Within r²SCAN, SrSi6N8 (space group Imm2) is found to have a mean Bader basin volume (Sr) of 18.6 Å³, a mean Bader basin volume (Si) of 4.4 Å³ and a mean Bader basin volume (N) of 16.4 Å³.
Within r²SCAN, Y6PSe5 (space group C2/m) is found to have a mean Bader charge (Y) of 1.71 e, a mean Bader charge (P) of -2.34 e and a mean Bader charge (Se) of -1.59 e.
Within r²SCAN, Ti2RuIn (space group P4/mmm) is found to have a volume of 16.9 Å³ per atom.
Within r2SCAN+rVV10, C4H7N3O5S (space group Cc) is found to have a distance to the next valence band of 0.00 eV.
Ti3Ni2Rh (space group P4/mmm) was studied in r²SCAN, where its volume equals 13.9 Å³ per atom.
Within r2SCAN+rVV10 shifted to the HSE06 gap, K4CeTb3S8 (space group R-3m) is found to have a refractive index at 589 nm (across c) of 2.10 and a refractive index at 589 nm (along c) of 1.99.
Within r2SCAN shifted to the HSE06 gap, Rb3Gd(PO4)2 (space group P-3m1) is found to have an onset of direct absorption at 1 per μm of 6.66 eV, a calculated onset above band gap of 0.24 eV, an onset of direct absorption at 10 per μm of 8.18 eV, a direct absorption at 589 nm of 0.00 per μm and an efficiency of an ideal solar cell 0.5 μm thick by direct absorption of 0.0 %.
Within r²SCAN, ZrIrCu4 (space group F-43m) is found to have a states at the Fermi level per eV per atom of its element (Zr 4d) of 1.52, a states at the Fermi level per eV per atom of its element (Ir 5d) of 0.68 and a states at the Fermi level per eV per atom of its element (Cu 3d) of 0.29.
HfMn4Al (space group F-43m) was studied in r²SCAN, where its bulk modulus equals 84 GPa.
HfFeCo (space group Imma) was studied in r²SCAN, where its field gradient Vzz (Hf) equals 4.06 ×10²¹ V/m², its field gradient's asymmetry (Hf) equals 0.31, its quadrupole coupling size (Hf) equals 331 MHz, its highest NQR line (Hf) equals 70.2 MHz, its field gradient Vzz (Fe) equals -3.53 ×10²¹ V/m² and its field gradient's asymmetry (Fe) equals 0.08.
Within r2SCAN+U, Rb2BaPu2O7 (space group I4/mmm) is found to have a sizes of spin moments (with spin-orbit coupling, Pu) of 2.46 μB.
Hf2ZrFe9 (space group R-3m) was studied in r²SCAN, where its log moment slope with log volume equals 0.90 and its hydrostatic bulk modulus equals 160 GPa.